Simulation summary

When Cu₃Al₂Mo (C2) is calculated with HISS (remark: doubtful: the cell and its end members may not have kept one structure), the mixing enthalpy with respect to R32 MoAl₅ and R32 MoCu₅ is 11.24 meV/atom.